Simulation summary

compound & symmetry & system & functional & remark & defect formation energy [eV] \\
\hline
Ni7Sn & Fm-3m, no. 225 & neutral Ni vacancy (next to 12 Ni), 32-atom cell, Sn-rich growth conditions & LDA & doubtful: it includes the strain energy of another functional's geometry & 2.09 \\
Hg3ZnSe2Te2 & R3m & neutral Zn vacancy, 32-atom cell, from the pure elements & PBEsol & - & 1.50 \\
Na2NiPbO4 & P2/m, no. 10 & neutral Na vacancy (site 1 of 2), supercell size: 32 atoms, reference: pure elements & HSE06 & doubtful: it includes the strain energy of another functional's geometry & 3.76 \\
Ge5Si7 & P2, no. 3 & neutral interstitial Ge, 48-atom cell, Ge-rich growth conditions & HSE06 & doubtful: it includes the strain energy of another functional's geometry & 4.72 \\
Sc3InS & Pm-3m, no. 221 & neutral In-on-S antisite, supercell size: 40 atoms, reference: pure elements & PBEsol & doubtful & 7.07 \\
TiNb5Mo6 & Immm, no. 71 & neutral Ti-on-Mo antisite (next to 7 Nb and 1 Ti), supercell size: 24 atoms, reference: pure elements & r²SCAN & - & 0.14 \\
Zn3Se2Te & P3m1, no. 156 & neutral O at an interstitial site, supercell size: 48 atoms, reference: pure elements & PBEsol & - & -0.40 \\
Y2RhCoC & P4/mmm, no. 123 & neutral Rh-on-Co antisite, supercell size: 30 atoms, reference: pure elements & PBEsol & - & -0.03 \\
Ti3Pt2NiGe3 & P3m1, no. 156 & neutral Ge vacancy (next to 4 Pt), supercell size: 36 atoms, reference: pure elements & MACE-MPA-0 (machine-learned potential) & - & 2.84 \\
YRh3Cu2 & P6/mmm, no. 191 & neutral Y vacancy, supercell size: 36 atoms, reference: pure elements & r2SCAN+rVV10 & doubtful: it includes the strain energy of another functional's geometry & 5.90 \\
GaBPAs & R3m, no. 160 & neutral B-on-As antisite, (0001) biaxial strain ε = -1.2% (indexed on the ordered crystal's axes), 28 atoms per cell, elemental reference states & PBEsol & - & 2.43 \\
Mn2IrAl & F-43m & neutral Mn-on-Ir antisite, 32-atom cell, from the pure elements & MACE-MPA-0 (machine-learned potential) & - & 0.87 \\
Sr3Ni4Ge4 & I-43m, no. 217 & neutral Ge-on-Ni antisite, supercell size: 33 atoms, reference: pure elements & HSE06 & doubtful: it includes the strain energy of another functional's geometry & 0.51 \\
Sr2ZrTaO6 & P-1, no. 2 & neutral O vacancy (site 3 of 3), supercell size: 30 atoms, reference: pure elements & HSE06 & doubtful: it includes the strain energy of another functional's geometry & 6.48 \\
Ta11Ru & C2/m, no. 12 & neutral O at an interstitial site, 24-atom cell, Ta-rich growth conditions & HSE06 & doubtful: it includes the strain energy of another functional's geometry & -3.91 \\
Y4Pd3Cu & Pmm2, no. 25 & neutral Cu-on-Y antisite (next to 2 Cu and 5 Pd), supercell size: 32 atoms, reference: pure elements & HSE06 & doubtful: it includes the strain energy of another functional's geometry & 1.98 \\
MgCdZn2O4 & R3m & neutral O vacancy (next to 1 Cd and 3 Mg), 32-atom cell, from the pure elements & MACE-MPA-0+D3(BJ) (machine-learned potential) & - & 5.32 \\
HgZn4S2Te3 & R3m, no. 160 & neutral S vacancy (site 1 of 2), supercell size: 40 atoms, reference: pure elements & PET-OMat-S+D3(BJ) (machine-learned potential) & - & 3.44 \\
Ga4Al2PAs5 & Pm, no. 6 & neutral As vacancy (site 5 of 5), supercell size: 24 atoms, reference: pure elements & PBEsol+D3(BJ) & doubtful: it includes the strain energy of another functional's geometry & 3.82 \\
GeSi5 & P63mc, no. 186 & neutral Ge vacancy, 48-atom cell, Ge-rich growth conditions & PBEsol & doubtful: the cells may differ in a second way, such as a distortion that only some of them made, so their differences needn't come from the stated change & 3.09 \\
RuCo2NiAl4 & P4/mmm, no. 123 & neutral N at an interstitial site, supercell size: 32 atoms, reference: pure elements & OFR2 & doubtful: it includes the strain energy of another functional's geometry & 1.11 \\
RbNiInCl6 & P312, no. 149 & neutral interstitial Rb, supercell size: 27 atoms, reference: pure elements & MACE-MPA-0 (machine-learned potential) & - & -1.97 \\
MgZn2O3 & P-3m1 & neutral H interstitial, 48-atom cell, from the pure elements & MS0 & doubtful: it includes the strain energy of another functional's geometry & 2.46 \\
PtPd9Bi2 & P4/mmm, no. 123 & neutral Pd vacancy (site 3 of 4), supercell size: 24 atoms, reference: pure elements & HSE06 & doubtful: it includes the strain energy of another functional's geometry & 0.87 \\